According to PBEsol, the band of the antisymmetric Si-O stretch of O bonded to C and Si (mixed with the O-C stretch of CH3 bonded to O; one mode per cell) at the reacting site after the step O-H* + Si(nPr)(OMe)3 → O-Si(OMe)3* + C3H8 on amorphous SiO2 with 4.1 OH per nm² (1.5 nm² cell) (remark: one small patch, and a learned potential made the glass; the product may have lower forms) has a mean length of the stretching bonds of 1.624 Å.